Simulation summary

Ag_5 cluster on graphene, lowest form found, unreacted with the surface by DFT-PBEsol (remark: the same calculation in r2SCAN+rVV10 missed its lab check) => binding energy per atom relative to isolated adatoms (positive = bound) 1.43 eV, single-atom removal energy, referenced to an isolated adatom on the surface 1.75 eV, ΔE per atom relative to bulk metal 1.55 eV, Eb/n relative to isolated gas-phase atoms (positive = bound) 1.53 eV, energy cost of dividing into two surface-bound clusters with 3 and 2 atoms 1.60 eV
elementary step CH₂CC* → CHCC* + H* at the Co/Si-terminated (100) surface of CoSi by r²SCAN+rVV10//rev-vdW-DF2 (remark: the same calculation in rev-vdW-DF2 missed its lab check; the slab's lower magnetic state isn't used) => ETS − EIS, with the adsorbed reactant as initial state 0.87 eV
amorphous SiO₂ surface with OH at an areal density of 4.1 nm⁻², F atom (in a molecule with no bond to the surface; bonded to C; one of 6 alike) of intact adsorbed hexafluoroacetylacetone (enol), coverage 0.69 per nm² by PBEsol ΔSCF on r²SCAN+rVV10 geometries (remark: not checked against measurements; one small patch, and a learned potential made the glass; the surface is metastable, as it has a lower form) => F 1s core-level shift vs. C-bonded F lying 1.34 Å from its non-hydrogen neighbour in gaseous Hhfac -0.71 eV
amorphous In-Ga-Zn oxide (In:Ga:Zn = 2:1:1), O atom (bonded to 2 In and 2 Zn at 1.86 to 2.22 Å), defect-free, quenched sample 4 by LAK on r²SCAN geometries (remark: such values missed their lab check; a learned potential made the glass) => nuclear quadrupole coupling constant C_Q of ¹⁷O -1.75 MHz
polar orthorhombic (Pca21) ZrO₂ with Gd on 6.25% of the cation sites and Nb on 6.25% of the cation sites, stress-free, one quasi-random Zr28Gd2Nb2O64 cell, single domain, axis 1 the long one and 3 along the polarization as counted from fluorite by DFT-PBEsol (remark: not checked against measurements) => piezoelectric coefficient d33 -2.8 pm/V, piezoelectric coefficient d31 -3.0 pm/V, piezoelectric coefficient d32 -3.0 pm/V, piezoelectric coefficient d15 -3.4 pm/V, piezoelectric coefficient d24 10.9 pm/V, d33,f of a substrate-clamped film along the c axis -4.82 pm/V
gas-phase ligand exchange between GeCl₄ and Al(CH₃)₃ to form GeCl₃CH₃ and Al(CH₃)₂Cl by PBE0-D3(BJ)//ωB97X-D3(BJ) (remark: not checked against measurements) => H(products) − H(reactants) at 298 K -122.9 kJ/mol
bixbyite-structure In₂O₃(111) fluorinated to 3.4 F per nm², reaction In(NMe2)3* → In vacancy + In(NMe2)3(g) at a top In atom (originally bonded to 3 O and 3 F), 1.78 nm² cell by r²SCAN+rVV10 (remark: not checked against measurements; a state may be metastable) => desorption energy (E_des) of the etch product 5.03 eV
bare Mo(110), ordered monolayer of the thiol C11H24OS (R-SH → RS* + ½ H2, R = 11-hydroxyundecyl), 3.58 molecules per nm², 1 per cell by r²SCAN+rVV10 on rev-vdW-DF2 geometries (remark: not checked against measurements) => average reaction energy per adsorbate (uncoated surface and gas as reference, negative = favourable) -3.67 eV, work function of the surface without the monolayer 4.76 eV
Si₀.₅Ge₀.₅(100)-(2×1) slab whose dimer atoms each carry one H, Si atom (in C3H9Si; bonded to 3 C, and to Si of the surface) of the adsorbed product of the step Si-H* + SiMe3(NMe2) → Si-SiMe3* + HNMe2, coverage 0.82 per nm² by HSE06 ΔSCF on r²SCAN+rVV10 geometries (remark: its lab check passed, but had no case like this; one random arrangement of the alloy; the product may have lower forms) => Si 2p3/2 core-electron binding energy (CEBE) from the adsorbate-free substrate's vacuum level on a scale anchored to one measured line 104.48 eV, Si 2p3/2 CLS relative to the substrate component 0.48 eV
N vacancy in the near-interface region of Si₃N₄ on polar-face GaN, 3.9 Å into the GaN from interface 1, the Ga face, (0001), of GaN against Si3N4, at a site bonded to 4 Ga by DFT-HSE06 (remark: one site in one model; a metastable level; this method missed its lab check) => defect transition level above the valence band of GaN for charge +3 → +2, without lattice relaxation after the transition 1.47 eV, Franck-Condon relaxation energy in charge state +2 after the vertical transition from +3 0.95 eV, mass-weighted displacement ΔQ between charge states +3 and +2 4.0 amu^½ Å
rock-salt MgO, (001) film clamped to the lattice of NbN, space group I4/mmm, pseudocubic axes a ≤ b, single domain at 0 K and fixed strain by DFT (LDA) (remark: not checked against measurements; r2SCAN+rVV10 misses the rise in permittivity seen in real (Be,Mg)O films) => relative permittivity normal to the film between −1 and +1 MV/cm 6.85, electric-field-induced polarisation normal to the film plane at 1 MV/cm 0.52 μC cm⁻², energy-storage density W at 1 MV/cm normal to the film 0.26 J/cm³
pristine (001) facet of C54-type TiSi₂, C atom (bonded to H, 2 C and Co, and to Ti of the surface; C-C 1.43 Å, C-Co 2.16 Å, C-surface Ti 2.33 Å) of intact adsorbed CoCp2, coverage 0.64 per nm² by RPBE ΔSCF on r²SCAN+rVV10 geometries (remark: not checked against measurements; the thin slab distorts; the surface is metastable, as it has a lower form; partly dissociated, with a bond stretched by over 18%) => ΔEB(C 1s) relative to C bound to 4 H in CH₄(g), with the adsorbate-free work function φ added to the Fermi-referenced EB -2.59 eV